Simulation summary

We ran PBEsol+DMFT on FePtPd2Ni4 (space group #47) and found that its largest persistent d-electron local moment in the paramagnet is 2.751 μ_B and its largest instantaneous d-electron local moment is 2.910 μ_B.

We ran r²SCAN on the FeCoNi3(1 1 0) surface (space group #107) (5.2 Å film) and found that its average nearest-neighbour interatomic distance is 2.431 angstrom, its extent of the slab's atomic coordinates along the surface normal is 3.622 angstrom and its minimum interatomic distance is 2.410 angstrom.